Calculated properties

When the reaction O-H* + Mo(MeCp)(CO)2(NO) → O-Mo(CO)2(NO)* + MeCpH (Mo(MeCp)(CO)2(NO) = dicarbonyl(methylcyclopentadienyl)(nitrosyl)molybdenum) at a full inhibitor layer of bis(dimethylamino)dimethylsilane (bound by SiMe2(NMe2)2 + H* → SiC4H12N* + C2H7N; 2.1 per nm²) on amorphous SiO2 with 4.1×10¹⁴ OH/cm² (10 Pa gas pressure, 1.45 nm² cell) is calculated with transition-state theory on HSE06-D3(BJ)//r2SCAN+rVV10 (remark: not checked against measurements; from a constrained structure, not a true saddle; one patch of a glass that a learned potential made; the slab has a lower form; with estimated vibrations), the activation energy for reaction out of the adsorbed state from the Arrhenius equation at 250 °C is 1.98 eV, the decadic logarithm of the rate coefficient in s⁻¹ for reaction out of the adsorbed state at 250 °C is -6.2, the base-10 logarithm of the reverse rate coefficient in s⁻¹ at 250 °C is 3.2 and the log10 of the probability of reaction per gas-surface collision at 250 °C is -17.3. We ran transition-state theory on r2SCAN+rVV10 on the reaction [C4H9S]* + AlHMe2 → Me* + [C4H9S]AlHMe (AlHMe2 = hydridodimethylaluminium) at a full inhibitor layer of butanethiol (bound by BuSH → C4H9S* + ½ H2; 5.6 per nm²) on bare TiN(100) slab (10 Pa gas pressure, 1.78 nm² cell) (remark: not checked against measurements; from a constrained structure, not a true saddle; its electronic state is in doubt; other bonds change too; the reference layer relaxed to a lower form; the top may be a constrained point on the way into the layer; with estimated vibrations) and found that its activation energy for reaction out of the adsorbed state from the Arrhenius equation at 250 °C is 1.26 eV, its lg(A/s⁻¹) for the forward reaction of the adsorbed reactant, T = 250 °C is 12.1 and its decadic logarithm of the rate coefficient in s⁻¹ for reaction out of the adsorbed state at 250 °C is -0.1. When the reaction C9H13O3Si* + H2O → SiPh(OMe)3 + OH* at a full inhibitor layer of trimethoxy(phenyl)silane (bound by SiPh(OMe)3 → SiC9H13O3* + ½ H2; 1.3 per nm²) on bare W(110) slab (10 Pa gas pressure, 1.48 nm² cell) is calculated with transition-state theory on r2SCAN+rVV10 (remark: this method missed its lab check on layers' densities and losses; a higher saddle may lie on the way; crowded by its periodic images; includes a rearrangement of the surface; some of the layer's molecules broke further as it was packed), the activation energy for reaction out of the adsorbed state from the Arrhenius equation at 250 °C is 0.75 eV, the lg(A/s⁻¹) for the forward reaction of the adsorbed reactant, T = 250 °C is 12.6 and the decadic logarithm of the rate coefficient in s⁻¹ for reaction out of the adsorbed state at 250 °C is 5.4. When the reaction O-H* + ZnEt2 → O-ZnEt* + C2H6 (ZnEt2 = diethylzinc) at a full inhibitor layer of butanethiol (bound by BuSH + OH* → C4H9S* + H2O; 3.3 per nm²) on amorphous HfO2 with 6.7×10¹⁴ OH/cm² (10 Pa gas pressure, 1.19 nm² cell) is calculated with transition-state theory on ωB97M-V//r2SCAN+rVV10 (remark: not checked against measurements; one patch of a glass that a learned potential made; with estimated vibrations), the activation energy for reaction out of the adsorbed state from the Arrhenius equation at 250 °C is 0.59 eV, the decadic logarithm of the rate coefficient in s⁻¹ for reaction out of the adsorbed state at 250 °C is 7.4, the base-10 logarithm of the reverse rate coefficient in s⁻¹ at 250 °C is -2.1 and the log10 of the probability of reaction per gas-surface collision at 250 °C is -3.5. When the reaction HfCp(NMe2)3 → Hf(C5H5)(NMe2)2* + NMe2* (HfCp(NMe2)3 = (cyclopentadienyl)tris(dimethylamido)hafnium) at a full inhibitor layer of octylphosphonic acid (bound by OctPO3H2 → PC8H18O3* + ½ H2; 5.4 per nm²) on bare Cu(111) (1.48 nm² cell, gas at 10 Pa) is calculated with transition-state theory on r2SCAN+rVV10 (remark: not checked against measurements; a structure isn't fully relaxed; a surface atom is drawn up, over an unknown barrier; from a constrained structure, not a true saddle; its electronic state is in doubt; with estimated vibrations), the activation energy for reaction out of the adsorbed state from the Arrhenius equation at 250 °C is 4.37 eV, the lg(A/s⁻¹) for the forward reaction of the adsorbed reactant, T = 250 °C is 9.8, the decadic logarithm of the rate coefficient in s⁻¹ for reaction out of the adsorbed state at 250 °C is -32.3 and the log10 of the probability of reaction per gas-surface collision at 250 °C is -47.1.